Computed values

AFQMC on cohesion (against r2SCAN) gives cubic BaSnO3 (space group Pm-3m) a correction by AFQMC to the cohesive energy of -0.01 eV per atom.

r2SCAN+DMFT at 600 K predicts that Ba₂VO₄ (space group P2₁/c, no. 14) has a magnetic ions' share of the states at the poorer edge of the gap by DMFT, taken as 0 if there is no gap or a wide band sets it of 76 %.

DFT (r2SCAN) gives ScZr₃N₄ (space group Pm-3m, no. 221) a density of 6.55 g/cm³, an energy above competing phases of 5 meV/atom, a cohesive energy of 7.06 eV/atom and a states at Fermi level of 0.28 per eV per atom.

hybrid DFT (HSE06) predicts that V₆O₁₃ (space group P-1, no. 2) has a largest atomic moment of 0.71 μB, a magnetisation of 0.00 T and a lead of parallel spins over the best other order of -21 meV per magnetic atom.

DFT (r2SCAN) predicts that the (10-13) surface of Ta₂MnFe₃ (space group P6₃/mmc, no. 194) has a surface energy of 2.81 J/m².

DFT (r2SCAN) gives the (101) surface of Ca3Al2O6 (space group I4/mmm) a surface energy of 1.06 J/m².

DFT (r2SCAN) gives rhombohedral BiAlO3 (space group R3c) a formation energy of -2.26 eV per atom.

r2SCAN+rVV10 gives ordered In₀.₇₅Al₀.₂₅P (space group P-43m, no. 215) a shear modulus of 37 GPa and a Young's modulus of 96 GPa.

a photovoltaic cell's simulation (drift-diffusion, with HSE06's gap and AMSET on r2SCAN's bands) predicts that B₆As (space group R-3m, no. 166) has a cell efficiency under the laser at 638 nm of 0.00 %.

DFT (r2SCAN) predicts that Sr6ZrO8 (space group Fm-3m) has a density of 4.74 g/cm³, an energy above competing phases of 19 meV/atom and a cohesive energy of 5.77 eV/atom.

DFT (r2SCAN) predicts that Sr₂GeO₄ (space group P-3m1, no. 164) has a formation energy of -2.62 eV per atom.

r2SCAN+rVV10 gives P₂Se₅ (space group Fdd2, no. 43) a density of 3.71 g/cm³, an energy above competing phases of 50 meV/atom and a cohesive energy of 2.94 eV/atom.